DFT results

| crystal | space group | case | method | remark | W 4f binding-energy shift from the defect-free crystal in the initial-state approximation (average of 2 atoms 2.5 Å from the defect center) [eV] | S 2p binding-energy shift from the defect-free crystal in the initial-state approximation (average of 2 atoms 2.5 Å from the defect center) [eV] | initial-state S 2p core-level binding energy shift relative to the pristine crystal for an atom 2.6 Å from the defect center [eV] | S 2p binding-energy shift from the defect-free crystal in the initial-state approximation (average of 2 atoms 3.3 Å from the defect center) [eV] | W 4f binding-energy shift from the defect-free crystal in the initial-state approximation (average of 2 atoms 3.4 Å from the defect center) [eV] | S 2p binding-energy shift from the defect-free crystal in the initial-state approximation (average of 2 atoms 3.4 Å from the defect center) [eV] |
|---|---|---|---|---|---|---|---|---|---|---|
| tungstenite (tungsten disulphide) | P63/mmc, hexagonal | sulfur vacancy defect adjacent to a tantalum-for-tungsten substitution, 2H polytype, at the measured lattice, charge -1 | DFT-r2SCAN | such values missed their lab check, which had only other elements | -0.62 | -0.71 | -0.86 | -0.42 | -0.48 | -0.66 |